First-principles data

* HI on an otherwise clean W(110) surface, molecular adsorption, coverage 0.88 nm⁻²: rev-vdW-DF2 (remark: the same calculation in r2SCAN+rVV10 missed its lab check; at best metastable, as a reacted form is lower in r2SCAN+rVV10) adsorption energy, negative when adsorption is favourable -0.84 eV
* AlMe2Cl adsorbed on bare zinc-blende ZnS(110), molecular adsorption, coverage 0.82 nm⁻²: r²SCAN+rVV10 (remark: this method missed its lab check; counts from the monomer, though the vapour can be largely dimers) adsorption energy, negative when adsorption is favourable -1.61 eV
* TiI4 adsorbed on β-Si3N4(0001) with 6.0 NH2 and 6.0 NH per nm², coverage 0.67 per nm², intact: rev-vdW-DF2//r²SCAN+rVV10 (remark: not checked against measurements; a bond of the surface opens) adsorption energy, negative when adsorption is favourable -0.61 eV
* SiMe3Cl adsorbed on bare Cu(100), coverage 0.99 per nm², intact: rev-vdW-DF2 (remark: the same calculation in r2SCAN+rVV10 missed its lab check) adsorption energy, negative when adsorption is favourable -0.49 eV